crystal & space group & case & functional & remark & result \\
\hline
TiNbGe$_{4}$ & C2 & - & PBE & - & mean density of states in a window of roughly ±0.4 eV centred on E$_{F}$ 0.509 states/eV per atom \\
Sn$_{2}$GeSeTe$_{2}$(11$\bar{2}$0) slab & P3m1 & film thickness 8.5 Å & r2SCAN & - & electron affinity χ 3.97 eV \\
CuInSSe & Pmm2 & neutral In vacancy (V$_{In}$), 32 atoms per supercell, pure elements as reference & MS2 & doubtful: it includes the strain energy of another functional's geometry & E$_{f}$ 2.46 eV \\
ScAlO$_{3}$(11$\bar{2}$0) slab & R3c & film thickness 7.6 Å & PBE & - & electron affinity χ 2.87 eV \\